Computed values

Formula; Symmetry; Case; expt.; Functional; Result
Tl2Cd3Te4; P-3m1; element: Tl; -; PBEsol, harmonic; "lowest optical phonon at Γ (negative if imaginary) by PBEsol 20 cm⁻¹; highest phonon at Γ without the LO shift by PBEsol 144 cm⁻¹; lowest phonon among the waves that double the cell (negative if imaginary) by PBEsol 12 cm⁻¹; most imaginary phonon (negative, or 0 if there is none) by PBEsol 0 cm⁻¹; top of the phonon spectrum by PBEsol 151 cm⁻¹; mean phonon frequency by PBEsol 77 cm⁻¹"
UNpSe5; P42mc; -; -; PBEsol, harmonic; "lowest optical phonon at Γ (negative if imaginary) by PBEsol 38 cm⁻¹; highest phonon at Γ without the LO shift by PBEsol 226 cm⁻¹; lowest phonon among the waves that double the cell (negative if imaginary) by PBEsol 24 cm⁻¹; most imaginary phonon (negative, or 0 if there is none) by PBEsol 0 cm⁻¹; top of the phonon spectrum by PBEsol 226 cm⁻¹; mean phonon frequency by PBEsol 128 cm⁻¹"
Ir3In2S2; R-3m; -; -; PBEsol, harmonic; "lowest optical phonon at Γ (negative if imaginary) by PBEsol 39 cm⁻¹; highest phonon at Γ without the LO shift by PBEsol 444 cm⁻¹; lowest phonon among the waves that double the cell (negative if imaginary) by PBEsol 31 cm⁻¹; most imaginary phonon (negative, or 0 if there is none) by PBEsol 0 cm⁻¹; top of the phonon spectrum by PBEsol 444 cm⁻¹; mean phonon frequency by PBEsol 171 cm⁻¹"
Ti6Sb2N; P-3m1; -; -; PBEsol, harmonic; "lowest optical phonon at Γ (negative if imaginary) by PBEsol 88 cm⁻¹; highest phonon at Γ without the LO shift by PBEsol 600 cm⁻¹; lowest phonon among the waves that double the cell (negative if imaginary) by PBEsol 70 cm⁻¹; most imaginary phonon (negative, or 0 if there is none) by PBEsol 0 cm⁻¹; top of the phonon spectrum by PBEsol 603 cm⁻¹; mean phonon frequency by PBEsol 228 cm⁻¹"
BaAgAs; P63/mmc; element: Ba; -; PBEsol, harmonic; "lowest optical phonon at Γ (negative if imaginary) by PBEsol 65 cm⁻¹; highest phonon at Γ without the LO shift by PBEsol 168 cm⁻¹; lowest phonon among the waves that double the cell (negative if imaginary) by PBEsol 37 cm⁻¹; most imaginary phonon (negative, or 0 if there is none) by PBEsol 0 cm⁻¹; top of the phonon spectrum by PBEsol 194 cm⁻¹; mean phonon frequency by PBEsol 103 cm⁻¹"
ordered K0.5Na0.5F; Fd-3m; element: K; -; PBEsol, harmonic; "lowest optical phonon at Γ (negative if imaginary) by PBEsol 96 cm⁻¹; highest phonon at Γ without the LO shift by PBEsol 283 cm⁻¹; lowest phonon among the waves that double the cell (negative if imaginary) by PBEsol 75 cm⁻¹; most imaginary phonon (negative, or 0 if there is none) by PBEsol 0 cm⁻¹; top of the phonon spectrum by PBEsol 350 cm⁻¹; mean phonon frequency by PBEsol 182 cm⁻¹"
fergusonite YNbO4; C2/c; -; highest zone-centre phonon 832 cm⁻¹ (M fergusonite (monoclinic), Raman-active modes only, Raman spectroscopy); PBEsol, harmonic; "lowest optical phonon at Γ (negative if imaginary) by PBEsol 134 cm⁻¹; highest phonon at Γ without the LO shift by PBEsol 799 cm⁻¹; lowest phonon among the waves that double the cell (negative if imaginary) by PBEsol 81 cm⁻¹; most imaginary phonon (negative, or 0 if there is none) by PBEsol 0 cm⁻¹; top of the phonon spectrum by PBEsol 828 cm⁻¹; mean phonon frequency by PBEsol 363 cm⁻¹"
NaLaS4; P4/nbm; element: Na; -; PBEsol, harmonic; "lowest optical phonon at Γ (negative if imaginary) by PBEsol 19 cm⁻¹; highest phonon at Γ without the LO shift by PBEsol 481 cm⁻¹; lowest phonon among the waves that double the cell (negative if imaginary) by PBEsol 30 cm⁻¹; most imaginary phonon (negative, or 0 if there is none) by PBEsol 0 cm⁻¹; top of the phonon spectrum by PBEsol 481 cm⁻¹; mean phonon frequency by PBEsol 186 cm⁻¹"
V2Be3Si; Cmcm; -; -; PBEsol, harmonic; "lowest optical phonon at Γ (negative if imaginary) by PBEsol 218 cm⁻¹; highest phonon at Γ without the LO shift by PBEsol 770 cm⁻¹; lowest phonon among the waves that double the cell (negative if imaginary) by PBEsol 140 cm⁻¹; most imaginary phonon (negative, or 0 if there is none) by PBEsol 0 cm⁻¹; top of the phonon spectrum by PBEsol 770 cm⁻¹; mean phonon frequency by PBEsol 414 cm⁻¹"
BaMg2F6; P63/mcm; -; -; PBEsol, harmonic; "lowest optical phonon at Γ (negative if imaginary) by PBEsol 73 cm⁻¹; highest phonon at Γ without the LO shift by PBEsol 557 cm⁻¹; lowest phonon among the waves that double the cell (negative if imaginary) by PBEsol 27 cm⁻¹; most imaginary phonon (negative, or 0 if there is none) by PBEsol 0 cm⁻¹; top of the phonon spectrum by PBEsol 559 cm⁻¹; mean phonon frequency by PBEsol 268 cm⁻¹"
PbThF6; P-6; element: Th; -; PBEsol, harmonic; "lowest optical phonon at Γ (negative if imaginary) by PBEsol 63 cm⁻¹; highest phonon at Γ without the LO shift by PBEsol 452 cm⁻¹; lowest phonon among the waves that double the cell (negative if imaginary) by PBEsol 22 cm⁻¹; most imaginary phonon (negative, or 0 if there is none) by PBEsol 0 cm⁻¹; top of the phonon spectrum by PBEsol 457 cm⁻¹; mean phonon frequency by PBEsol 216 cm⁻¹"
K4Ti2Ta2O11; Cm; element: Ti; -; PBEsol, harmonic; "lowest optical phonon at Γ (negative if imaginary) by PBEsol -10 cm⁻¹; highest phonon at Γ without the LO shift by PBEsol 921 cm⁻¹; lowest phonon among the waves that double the cell (negative if imaginary) by PBEsol 24 cm⁻¹; top of the phonon spectrum by PBEsol 966 cm⁻¹"
Rb2BaPa2O7; I4/mmm; -; -; PBEsol, harmonic; "lowest optical phonon at Γ (negative if imaginary) by PBEsol 55 cm⁻¹; highest phonon at Γ without the LO shift by PBEsol 682 cm⁻¹; lowest phonon among the waves that double the cell (negative if imaginary) by PBEsol -76 cm⁻¹; most imaginary phonon (negative, or 0 if there is none) by PBEsol -76 cm⁻¹; top of the phonon spectrum by PBEsol 776 cm⁻¹"
sodium lanthanum sulfide; P-3m1; -; -; PBEsol, harmonic; "lowest optical phonon at Γ (negative if imaginary) by PBEsol 21 cm⁻¹; highest phonon at Γ without the LO shift by PBEsol 277 cm⁻¹; lowest phonon among the waves that double the cell (negative if imaginary) by PBEsol 13 cm⁻¹; most imaginary phonon (negative, or 0 if there is none) by PBEsol 0 cm⁻¹; top of the phonon spectrum by PBEsol 294 cm⁻¹; mean phonon frequency by PBEsol 159 cm⁻¹"
NbBeB; P-6m2; -; -; PBEsol, harmonic; "lowest optical phonon at Γ (negative if imaginary) by PBEsol 409 cm⁻¹; highest phonon at Γ without the LO shift by PBEsol 830 cm⁻¹; lowest phonon among the waves that double the cell (negative if imaginary) by PBEsol 200 cm⁻¹; most imaginary phonon (negative, or 0 if there is none) by PBEsol 0 cm⁻¹; top of the phonon spectrum by PBEsol 859 cm⁻¹; mean phonon frequency by PBEsol 490 cm⁻¹"
LiScTiO4; Imma; element: Li; -; PBEsol, harmonic; "lowest optical phonon at Γ (negative if imaginary) by PBEsol -88 cm⁻¹; highest phonon at Γ without the LO shift by PBEsol 626 cm⁻¹; lowest phonon among the waves that double the cell (negative if imaginary) by PBEsol -76 cm⁻¹; most imaginary phonon (negative, or 0 if there is none) by PBEsol -88 cm⁻¹; top of the phonon spectrum by PBEsol 713 cm⁻¹"
Rb3AgC4; R-3m; -; -; PBEsol, harmonic; "lowest optical phonon at Γ (negative if imaginary) by PBEsol 54 cm⁻¹; highest phonon at Γ without the LO shift by PBEsol 1891 cm⁻¹; lowest phonon among the waves that double the cell (negative if imaginary) by PBEsol 16 cm⁻¹; most imaginary phonon (negative, or 0 if there is none) by PBEsol 0 cm⁻¹; top of the phonon spectrum by PBEsol 1891 cm⁻¹; mean phonon frequency by PBEsol 303 cm⁻¹"
NaVF6; Fm-3m; -; -; PBEsol, harmonic; "lowest optical phonon at Γ (negative if imaginary) by PBEsol 13 cm⁻¹; highest phonon at Γ without the LO shift by PBEsol 670 cm⁻¹; lowest phonon among the waves that double the cell (negative if imaginary) by PBEsol 14 cm⁻¹; most imaginary phonon (negative, or 0 if there is none) by PBEsol 0 cm⁻¹; top of the phonon spectrum by PBEsol 745 cm⁻¹; mean phonon frequency by PBEsol 289 cm⁻¹"
strontium zirconate; Imma; -; -; PBEsol, harmonic; "lowest optical phonon at Γ (negative if imaginary) by PBEsol 73 cm⁻¹; highest phonon at Γ without the LO shift by PBEsol 786 cm⁻¹; lowest phonon among the waves that double the cell (negative if imaginary) by PBEsol -69 cm⁻¹; most imaginary phonon (negative, or 0 if there is none) by PBEsol -69 cm⁻¹; top of the phonon spectrum by PBEsol 789 cm⁻¹"
tribarium silicate; I4/mcm; element: Si; -; PBEsol, harmonic; "lowest optical phonon at Γ (negative if imaginary) by PBEsol 43 cm⁻¹; highest phonon at Γ without the LO shift by PBEsol 878 cm⁻¹; lowest phonon among the waves that double the cell (negative if imaginary) by PBEsol -14 cm⁻¹; top of the phonon spectrum by PBEsol 934 cm⁻¹"
LiCoBO3; P-1; -; -; PBEsol, harmonic; "lowest optical phonon at Γ (negative if imaginary) by PBEsol 94 cm⁻¹; highest phonon at Γ without the LO shift by PBEsol 1251 cm⁻¹; lowest phonon among the waves that double the cell (negative if imaginary) by PBEsol 59 cm⁻¹; most imaginary phonon (negative, or 0 if there is none) by PBEsol 0 cm⁻¹; top of the phonon spectrum by PBEsol 1362 cm⁻¹; mean phonon frequency by PBEsol 486 cm⁻¹"
TiFeH6; F-43m; -; -; PBEsol, harmonic; "lowest optical phonon at Γ (negative if imaginary) by PBEsol 261 cm⁻¹; highest phonon at Γ without the LO shift by PBEsol 1906 cm⁻¹; lowest phonon among the waves that double the cell (negative if imaginary) by PBEsol 130 cm⁻¹; most imaginary phonon (negative, or 0 if there is none) by PBEsol 0 cm⁻¹; top of the phonon spectrum by PBEsol 1937 cm⁻¹; mean phonon frequency by PBEsol 882 cm⁻¹"
Hf6Rh16Si7; Fm-3m; -; -; PBEsol, harmonic; "lowest optical phonon at Γ (negative if imaginary) by PBEsol 52 cm⁻¹; highest phonon at Γ without the LO shift by PBEsol 392 cm⁻¹; lowest phonon among the waves that double the cell (negative if imaginary) by PBEsol 59 cm⁻¹; most imaginary phonon (negative, or 0 if there is none) by PBEsol 0 cm⁻¹; top of the phonon spectrum by PBEsol 393 cm⁻¹; mean phonon frequency by PBEsol 187 cm⁻¹"
Cs2K2AuBi; P-6m2; -; -; PBEsol, harmonic; "lowest optical phonon at Γ (negative if imaginary) by PBEsol 22 cm⁻¹; highest phonon at Γ without the LO shift by PBEsol 127 cm⁻¹; lowest phonon among the waves that double the cell (negative if imaginary) by PBEsol -18 cm⁻¹; most imaginary phonon (negative, or 0 if there is none) by PBEsol -18 cm⁻¹; top of the phonon spectrum by PBEsol 130 cm⁻¹"